r2SCAN+U predicts that FeTaO4 (Cmm2) has an E_form of -2.58 eV/atom.

r2SCAN meta-GGA gives Al9Ni3La2 (C2/c) an E_form of -0.52 eV/atom.

r2SCAN+U predicts that Co3(PO4)2·H2O (P21/c) has an E_form of -1.86 eV/atom.

r2SCAN meta-GGA gives Al8Cu (I4/mmm) an E_form of -0.02 eV/atom.